Simulation summary

Compound & Space group & Method & Remark & Result \\
\hline
MgScSb & #129 & r2SCAN meta-GGA & metallic, and in good metals electrons carry most of the heat & B/G 1.82; longitudinal speed of sound 4.68 km s⁻¹; v_t 2.64 km s⁻¹; v_m 2.93 km s⁻¹; Debye temperature 303 K; minimum lattice thermal conductivity 0.67 W m-1 K-1 \\
RhCeH & #36 & r2SCAN meta-GGA & - & average Bader charge of Ce 1.47 e; average Bader charge of Rh -1.00 e; average Bader charge of H -0.47 e \\
RuScGe & #62 & r2SCAN meta-GGA & - & ω_p 3.19 eV; root-mean-square Fermi velocity 2.68 ×10⁵ m/s; resistivity–mean free path product (ρλ) 14.0 ×10⁻¹⁶ Ω m²; ω_p,min 2.33 eV; ħω_p (max) 4.03 eV; ρλ product along the best axis 9.56 ×10⁻¹⁶ Ω m² \\
FeCr(PO4)2 & R3 & r2SCAN+U & - & calculated E_g (direct) 2.19 eV \\
MgRh2In2 & Imma & r2SCAN meta-GGA & - & resistivity–mean free path product along the worst axis 22.7 ×10⁻¹⁶ Ω m² \\
SnCa₂S & #166 & r2SCAN+rVV10 & - & ε_2^inter(0.5 eV) 0.00; ε_2^inter(0.75 eV) 0.02; ε_2^inter(1 eV) 0.37; ε_2^inter(1.25 eV) 1.6; ε_2^inter(1.5 eV) 14; ε_2^inter(2 eV) 5.3 \\
Hf₃CaRb₂O₈ & #160 & r2SCAN meta-GGA & - & basal-plane hole effective mass 2.6 m₀; c-axis hole effective mass 10 m₀ \\
BiZr₂Sb₂ & #127 & r2SCAN meta-GGA & - & Fermi-level DOS including spin-orbit effects 0.58 per eV per atom \\
Sc₆P₂S₃ & #12 & r2SCAN meta-GGA & - & lightness (L*) 67; CIE a* 11; CIE 1976 b* coordinate 15; CIELAB chroma 19 \\
C14 HfAl2 & P63/mmc & r2SCAN meta-GGA & - & average interband ε₂ between 800 and 2500 nm 43 \\
Hf4In2BN & P-3m1 & r2SCAN meta-GGA & - & ε_2^inter(3 eV) 14; ε_2^inter(5 eV) 8.0 \\
NdNaTe₂ & #166 & r2SCAN+rVV10 & 4f levels left out & energy above hull (E_hull) 0.0 meV per atom; density 5.34 g/cm^3; formation energy with SOC -1.565 eV per atom \\
Ca₅N₂S₂ & #12 & r2SCAN meta-GGA & - & bulk elastic modulus 65 GPa \\
AlPt₄La & #65 & r2SCAN meta-GGA & - & elastic stiffness C44 30.0 GPa; elastic stiffness C55 101 GPa; elastic stiffness C66 43.2 GPa \\
Al₃Ga₃Ag₂ & #12 & r2SCAN meta-GGA & - & small-sphere absorption in water over the 400–700 nm range 5.7 μm²/μm³; small-sphere absorption in water over the 700–1350 nm range 1.6 μm²/μm³ \\
CaScAgAu & F-43m & r2SCAN meta-GGA & - & intensity reflection coefficient at 450 nm 42 %; intensity reflection coefficient at 550 nm 50 %; intensity reflection coefficient at 633 nm 58 %; intensity reflection coefficient at 650 nm 59 % \\